crystal  functional  remark  segregation energy from its most stable site in bulk Ir (negative if bound) [eV]
Sb grain-boundary diffusion in the Σ = 11 (113)[1-10] symmetric tilt GB of FCC Ir  RPBE  the same calculation in r2SCAN missed its lab check  -0.60